DFT results

CaTe (space group R-3m) | rev-vdW-DF2 | calculated smallest direct gap: 2.221 eV
trigonal La2O2S (space group P-3m1), using the Pr2O2S cell parameters | r2SCAN+D4 | calculated smallest direct gap: 3.780 eV
hexagonal PbSSeZn (space group P63mc), using the HgZnSSe cell parameters | GLLB-SC | calculated smallest direct gap: 1.382 eV
orthorhombic AlBIn2P4 (space group Amm2) | HSE06 hybrid DFT | calculated smallest direct gap: 1.045 eV | median energy of the optical transitions: 5.118 eV
Cu2ZnSiS4 (space group Pmn21) | mBJ | calculated smallest direct gap: 2.105 eV; vs measured: smallest direct gap 3.39 eV (wurtz-stannite, single crystal, E perpendicular to c, extrapolated to 0 K, piezoreflectance)
orthorhombic ordered ZnSe0.5S0.5 (space group Pmc21) | HSE06 hybrid DFT | calculated smallest direct gap: 2.783 eV | hole mass (harmonic mean over directions): 0.460 m_e | median energy of the optical transitions: 7.162 eV
monoclinic N2O8SrTi (space group C2/c), (100) plane strained biaxially by -3.6%, remaining dimensions unchanged | HSE06 hybrid DFT | calculated smallest direct gap: 3.851 eV
tetragonal Cd2Hg2MgTe5 (space group I-4m2), +2% [001] uniaxial strain, lateral dimensions fixed | r2SCANh | calculated smallest direct gap: 0.986 eV